Crystal	Space group	Case	Method	Remark	Result
V₃Cr₃Ge₂	R32	(0001) biaxial strain, ε = +0.8%	r²SCAN	-	lattice strain perpendicular to the (0001) planes -0.625 %
Cd6S5Te	R3	-	GLLB-SC	-	harmonic mean of the directional hole effective masses 0.399 mₑ
Ta₂RuGe₂	P4/mbm	-	r2SCAN+SOC	-	density of states within about 0.2 eV of the Fermi energy 0.277 states/eV per atom
Fe₃MnSi₄	R3	-	HSE	doubtful	formation enthalpy -0.07 eV/atom
Mn₄SiC₂As	P6̄m2	-	GGA-PBEsol	not the ground state	elastic stiffness constant C44 102.8 GPa; VRH Poisson's ratio 0.312; longitudinal sound speed in the polycrystalline material 6.646 km/s; vt (polycrystal) 3.475 km/s; θD from elastic constants 529.0 K
NbPt2Se5Te	P3m1	-	rVV10	-	density of states within about 0.2 eV of the Fermi energy 0.381 states/eV per atom
Sn₄GeTe₅	R3̄m	-	r²SCAN	-	formation enthalpy -0.20 eV/atom
C₅H₄N₂Se₂	P2₁/m	-	r2SCAN+rVV10	-	formation enthalpy 0.10 eV/atom
Mn₂Co₃Sn	P3̄m1	-	GGA-PBEsol	-	magnetic moment per atom 1.50 Bohr magnetons per atom
Sc₂Mo₂BC₂	P1	-	HSE	-	density of states within about 0.4 eV of the Fermi energy 0.350 states/eV per atom
AgAuAl₂S₄	P222₁	in the AgAuGa₂S₄ lattice	HSE	-	calculated smallest valence-to-conduction band gap at the same k-point 2.378 eV
SrHg₂Ga₂	P4/nmm	-	PET-OMat-S (machine-learned potential)	-	V/N 25.1 Å³ per atom